{"formula": "TaVMoP3", "sg": "Cm", "xc": "PBEsol", "density of states N(E) averaged over approximately EF ± 0.2 eV [states/eV per atom]": 0.448, "arithmetic mean of the Voigt and Reuss shear moduli [GPa]": 132.4, "Young's modulus (Voigt–Reuss–Hill average) [GPa]": 328.5, "direction-averaged ωp [eV]": 3.374, "(ρλ)_avg over directions [10⁻¹⁶ Ω m²]": 16.96, "Poisson's ratio (Hill)": 0.241}
{"formula": "AlNiPt2", "sg": "P4/mmm", "xc": "LAK", "density of states N(E) averaged over approximately EF ± 0.4 eV [states/eV per atom]": 0.447, "spin polarisation near the Fermi level [%]": -51.55, "maximum site-projected spin moment [μ_B]": 0.796}